Calculated properties

indium gallium oxide (amorphous, 2 In per 1 Ga), O atom (bonded to 3 In and 1 Ga; 3.20 Å from the defect) at interstitial H (charge -1; as H on metal; nearest metals In at 2.0 Å, In at 2.0 Å, Ga at 3.0 Å, Ga at 3.2 Å and In at 3.5 Å) / HSE06 on r2SCAN geometries (remark: such values missed their lab check; a learned potential made the glass; usually not the lowest form at this charge; includes a lasting rearrangement of the glass) / C_Q(¹⁷O): 2.44 MHz
amorphous InGaZnO_x (In/Ga/Zn molar ratio 5/1/6), O atom (bonded to 1 In, 1 Ga and 1 Zn; 2.56 Å from the defect) at interstitial H (charge -1; as a hydroxyl; nearest metals Zn at 2.4 Å, Zn at 2.4 Å, In at 2.6 Å, In at 2.7 Å and Ga at 3.1 Å) / LAK on r2SCAN geometries (remark: such values missed their lab check; a learned potential made the glass; it may ionize in a larger cell; metals trap two of the electrons, and in HSE06 such forms are almost never as stable as charge +1) / C_Q(¹⁷O): 4.60 MHz
indium gallium oxide (amorphous, 1 In per 5 Ga), O atom (bonded to 1 In and 2 Ga; 2.50 Å from the defect) at an O vacancy (charge +2; the missing O was bonded to 3 Ga; nearest metals Ga at 1.9 Å, Ga at 2.2 Å, Ga at 2.8 Å, Ga at 3.0 Å and Ga at 3.3 Å) / HSE06 on r2SCAN geometries (remark: such values missed their lab check; a learned potential made the glass; includes a lasting rearrangement of the glass; the sign means little, as η is near 1) / C_Q(¹⁷O): -4.50 MHz
amorphous In-Ga-Zn oxide (In:Ga:Zn = 3:2:1), O atom (bonded to 2 Ga and 1 Zn; to 1 In, 2 Ga and 1 Zn without the defect; 1.81 Å from the defect) at interstitial H (charge -1; as a hydroxyl; nearest metals Ga at 2.5 Å, Ga at 2.6 Å, Ga at 2.6 Å, In at 2.8 Å and In at 2.8 Å) / LAK on r2SCAN geometries (remark: such values missed their lab check; a learned potential made the glass; it may ionize in a larger cell; metals trap two of the electrons, and in HSE06 such forms are almost never as stable as charge +1; includes a lasting rearrangement of the glass; the sign means little, as η is near 1) / C_Q(¹⁷O): -3.32 MHz